First-principles data

The etch step (*O)3ZrF + HF(g) + H2O(g) → (*O)2ZrF2···*OH + H2O(g) (HF adding across the Zr-O back bond, with H2O as the proton's relay; Zr in place of the reacting Si atom) on OH-terminated SiO2(101) (α-cristobalite, single silanols, 4.9 OH nm⁻²) (1.63 nm² cell) was studied in r2SCAN+rVV10, where its zero-point contribution to ΔE_rxn from separated reactants to separated products equals 0.11 eV. An O atom (neighbours Ga at 1.79 Å (which has 4 O), In at 2.09 Å (5 O), In at 2.21 Å (4 O); 2.82 Å from the defect) at an O vacancy (charge 0; the missing O was bonded to 1 In, 1 Ga and 1 Zn; nearest metals In at 1.5 Å, Zn at 1.7 Å, Ga at 2.7 Å, Zn at 2.9 Å and Zn at 3.5 Å) in low-density non-crystalline InGaZnO4 (mass density 4.75 g/cm³) (1 eV broadening, energy scale calibrated to ZnO's measured peak) was studied in r2SCAN with half a core hole (remark: not checked against measurements; a learned potential made the glass; includes a lasting rearrangement of the glass), where its peak absorption cross section at the oxygen K edge (1st peak out of 5) equals 0.93 Mb, its absolute height of the 2nd of 5 peaks in the oxygen K-edge absorption spectrum equals 0.95 Mb, its σ_peak (O K-edge XAS, peak 3 of 5) equals 0.93 Mb, its maximum cross-section of the 4th of 5 peaks in the O K-edge absorption spectrum equals 0.73 Mb and its maximum cross-section of the 5th of 5 peaks in the O K-edge absorption spectrum equals 0.64 Mb.